Calculated properties

Calculations on the elementary step SiFCH3* + * → CH3* + SiF* on tetragonal MoSi2(112) with Si termination with rev-vdW-DF2 (remark: not checked against measurements; the surface itself rearranges) yield a reaction energy with each species adsorbed separately of -0.08 eV. With RPBE//rev-vdW-DF2, we obtain for the reaction TiCp(NH)* + H* → Ti(NH)* + CpH* on N/Ti-terminated TiN(100) (remark: this method puts whole depositions too far uphill) a reaction energy with each species adsorbed separately of 2.43 eV. Calculations on the reaction Cu(CF3C(O)CC(CF3)O)(vtms)* → Cu(vtms)* + CF3C(O)CC(CF3)O* on Cu(111) (vtms: vinyltrimethylsilane, SiC5H12) with r2SCAN+rVV10//rev-vdW-DF2 (remark: this method puts whole depositions too far uphill) yield a reaction energy with each species adsorbed separately of 0.24 eV. Calculations on the reaction SiCl3OC(CH3)(CHC(CH3)(O))* → SiCl2OC(CH3)(CHC(CH3)(O))* + Cl* on Si-terminated PtSi(011) (axes b < a < c) with r2SCAN+rVV10//rev-vdW-DF2 (remark: not checked against measurements; a lower, chelated state may have been missed) yield a reaction energy with each species adsorbed separately of -1.47 eV. With r2SCAN+rVV10//rev-vdW-DF2, we obtain for CH2C(O)CHC(CH2)O* → CH2C(O)CHC(CH)O* + H* on Rh(111) already carrying 4.0 × 10¹⁴ N adatoms/cm² (1.01 nm² cell) (remark: not checked against measurements; the slab's lower magnetic state isn't used) a reaction energy with each species adsorbed separately of 0.98 eV. Calculations on decomposition of adsorbed Ru(C2H4)F4 to adsorbed RuF4 and adsorbed C2H4 on the Ru(0001) surface with r2SCAN+rVV10//rev-vdW-DF2 (remark: this method puts whole depositions too far uphill) yield a reaction energy with each species adsorbed separately of -0.29 eV. With rev-vdW-DF2, we obtain for the reaction Ti(CH2)Cl3* → TiCl3* + CH2* on Al-terminated Al3Ti(110) (remark: this method puts whole depositions too far uphill) a reaction energy with each species adsorbed separately of 0.08 eV. With RPBE//r2SCAN+rVV10, we obtain for the reaction Mo(NMe2)4 → C8H23MoN4* + H* (by C-H scission; Mo(NMe2)4 = tetrakis(dimethylamido)molybdenum) on bare W(110) (1.13 nm² cell) (remark: not checked against measurements; other bonds change too) a reaction energy with the products still adsorbed, referenced to the separated reactants of -1.70 eV. Calculations on the reaction Ru(EtCp)2 → C14H17Ru* + H* (by C-H scission; Ru(EtCp)2 = bis(ethylcyclopentadienyl)ruthenium) at a full inhibitor layer of 3-hexyne (bound by hexyne → C6H9* + ½ H2; 3.3 per nm²) on bare Mo(110) surface (1.54 nm² cell) with r2SCAN+rVV10 (remark: not checked against measurements; the inhibitors move aside, over an unknown barrier) yield a reaction energy with the products still adsorbed, referenced to the separated reactants of 0.15 eV. With optB88-vdW//rev-vdW-DF2, we obtain for the reaction Zn(iPr-amd)(C2H5)* → Zn(C2H5)* + iPr-amd* on Co(0001) (iPr-amd: N,N'-diisopropylacetamidinate) (remark: this method puts whole depositions too far uphill) a reaction energy with each species adsorbed separately of -0.32 eV. With r2SCAN+rVV10, we obtain for the reaction BuSH → SBu* + H* (by S-H scission; BuSH = butanethiol) on CoSi2(111) terminating in a Si-Co-Si sandwich layer, without adsorbates (1.10 nm² cell) (remark: not checked against measurements) a reaction energy with the products still adsorbed, referenced to the separated reactants of -2.44 eV. Calculations on the reaction SiF2CH3* → CH3* + SiF2* on Si-terminated IrSi(011) (axes b < a < c) with RPBE//rev-vdW-DF2 (remark: not checked against measurements) yield a reaction energy with each species adsorbed separately of -0.61 eV. With optB88-vdW//rev-vdW-DF2, we obtain for SiF3CH3* → CH3* + SiF3* on Ni/Si-terminated NiSi(111) (remark: not checked against measurements) a reaction energy with each species adsorbed separately of -0.94 eV. Calculations on the reaction O-H* + HfCp(OMe)3 → O-Hf(OMe)3* + CpH (HfCp(OMe)3 = (cyclopentadienyl)trimethoxohafnium) on amorphous SiO2 with 4.1 OH per nm² (1.45 nm² cell) with r2SCAN+rVV10 (remark: not checked against measurements; one patch of a glass that a learned potential made; the reference surface relaxed to a lower form; the slab has a lower form) yield a reaction energy with the products still adsorbed, referenced to the separated reactants of -1.71 eV, a reaction energy including product desorption, relative to the separated reactants of -0.88 eV and a product desorption energy of 0.83 eV. With rev-vdW-DF2, we obtain for the fragmentation of surface-bound CCN into surface-bound CN and a carbon adatom on the silicon-terminated (011) face of MnP-type RhSi (axes chosen so that b < a < c) (remark: not checked against measurements) a reaction energy with each species adsorbed separately of 0.69 eV. Calculations on the reaction Al(CH3CH(CH2)CH3)(N(CH3)2)* → Al(CH3CH(CH2)CH3)* + N(CH3)2* on Al-terminated Al3Ta(110) with optB88-vdW//rev-vdW-DF2 (remark: this method puts whole depositions too far uphill) yield a reaction energy with each species adsorbed separately of 0.54 eV. Calculations on the etch step *IrCl3 + *Cl → IrCl4(g) (the Ir is an adatom, and takes Cl from the terrace) on Ir(111) with 3.9 Cl per nm² on its terrace (1.02 nm² cell) with RPBE//r2SCAN+rVV10 (remark: not checked against measurements; the open-shell product is less sure) yield a net reaction energy after product desorption of 2.39 eV, a desorption energy (E_des) of the gas-phase product of 1.96 eV and an E_des of the product from its lowest-energy adsorbed state found of 2.21 eV. With ωB97M-V//r2SCAN+rVV10, we obtain for the reaction BuSH → SBu* + H* (by S-H scission; BuSH = butanethiol) on H-capped germanium (100)-(2×1) surface, one H on each atom of the dimers (1.28 nm² cell) (remark: not checked against measurements) a reaction energy with the products still adsorbed, referenced to the separated reactants of -0.53 eV. Calculations on the reaction Si-Si + H2O → Si-OH + H-Si of one molecule with one Si-Si bond in Si-rich hydrogenated amorphous silicon nitride (a-SiN:H, 13 at.% H, Si52N56H16 supercell) (mean over 3 typical bonds) with r2SCAN on r2SCAN+rVV10 geometries (remark: the same calculation in r2SCAN+rVV10 missed its lab check on reaction energies; the glass is a bond-switching model; many such bonds gave no path; at some sites the attacked bond doesn't fully break) yield an energy change on reaction, starting from the free gas and the gas-free glass (negative when favoured) of 0.18 eV. With r2SCAN+rVV10, we obtain for the reaction ethanedithiol → C2H5S2* + H* (by S-H scission, opening one of the surface's Si-N bonds; ethanedithiol = 1,2-ethanedithiol) on a-Si3N4 surface bearing 4.3 NH2 groups and 4.3 NH groups per nm² (1.16 nm² cell) (remark: not checked against measurements; its edge-sharing tetrahedra may be unusually reactive; one patch of a glass that a learned potential made; the slab has a lower form) a reaction energy with the products still adsorbed, referenced to the separated reactants of -0.71 eV. With RPBE//r2SCAN+rVV10, we obtain for the reaction H2(g) + Cl* → H* + HCl(g) (exchange with a surface group; the two bonds swap partners) at a surface Ge atom next to Si on Cl-covered Si(001)-2×1 (2.36 nm² cell) (remark: not checked against measurements; other bonds change too) an E_rxn (separated products vs. separated reactants) of 0.31 eV, an energy of the adsorbed products relative to the separated reactants, before desorption of 0.35 eV and an E_des of the gaseous product of -0.04 eV. With HSE06-D3(BJ)//r2SCAN+rVV10, we obtain for the reaction O-H* + InMe3 → O-InMe2* + CH4 (first ligand exchange) on hydroxylated anatase-phase TiO2 (001), terminal OH site density 4.7 per nm² (1.28 nm² cell) (remark: not checked against measurements; other bonds change too) an E_rxn (separated products vs. separated reactants) of -2.00 eV, an energy of the adsorbed products relative to the separated reactants, before desorption of -2.04 eV and an E_des of the gaseous product of 0.04 eV. Calculations on the reaction P-O + NH3 → P-NH2 + H-O of one molecule with one P-O bond in P2O5-SiO2 glass with an atomic ratio Si:P of 8:1 (model composition Si32P4O74) (lowest found in a search over such bonds) with PBE0-D3(BJ) on r2SCAN+rVV10 geometries (remark: the same calculation in r2SCAN+rVV10 missed its lab check on reaction energies; the glass is a bond-switching model) yield an energy change on reaction, starting from the free gas and the gas-free glass (negative when favoured) of -0.56 eV. Calculations on the formation of SiHBr* and an adsorbed hydrogen atom from SiH2Br* on silicon-terminated C49-type TiSi2(021) (Miller indices for a < c < b) with RPBE//rev-vdW-DF2 (remark: not checked against measurements) yield a reaction energy with each species adsorbed separately of -0.21 eV.